Calculated properties

According to r2SCAN, chromium incorporated on the vanadium sublattice (Cr_V) in V3Te (space group Pm-3n, #223) (1/24 substitution) has a D(E) averaged from about 0.4 eV below to about 0.4 eV above E_F of 0.636 states/eV per atom. According to PBEsol, As substituting for Si in MoIrSi (space group Pnma) (1 in 8) has a D(E) averaged from about 0.4 eV below to about 0.4 eV above E_F of 0.691 states/eV per atom. At the PBEsol level, indium incorporated on the tin sublattice (In_Sn) in SnRh6Sb (space group Fm-3m, #225) (1/4 substitution) shows a D(E) averaged from about 0.4 eV below to about 0.4 eV above E_F of 1.012 states/eV per atom. According to r2SCAN, HgCd3Sn4S8 (space group P-3m1, #164) has a D(E) averaged from about 0.4 eV below to about 0.4 eV above E_F of 0.210 states/eV per atom. At the r2SCAN level, Sn substituting for Al in Co2AlSi2 (space group P-3m1) (1 in 9) shows a D(E) averaged from about 0.4 eV below to about 0.4 eV above E_F of 0.309 states/eV per atom. At the r2SCAN level, nitrogen incorporated on the carbon sublattice (N_C) (site 2 of 3) in V3Ta2TiC3 (space group P3m1, #156) (8.33% N-doped) shows a D(E) averaged from about 0.4 eV below to about 0.4 eV above E_F of 0.538 states/eV per atom. At the rev-vdW-DF2 level, 4Hc-TaSe2 shows a D(E) averaged from about 0.4 eV below to about 0.4 eV above E_F of 0.685 states/eV per atom. According to PBEsol, Cd substituting for Au in LaAuCu4 (space group F-43m) (1 in 4) has a D(E) averaged from about 0.4 eV below to about 0.4 eV above E_F of 0.438 states/eV per atom.